First-principles data

Calculations on P2S3 [P21/c] with r2SCAN+rVV10 yield an elastic stiffness C11 of 27.4 GPa, an elastic stiffness C12 of 1.4 GPa, an elastic stiffness C13 of 26.4 GPa, an elastic stiffness C22 of 25.4 GPa, an elastic stiffness C23 of 10.9 GPa and an elastic stiffness C33 of 110 GPa.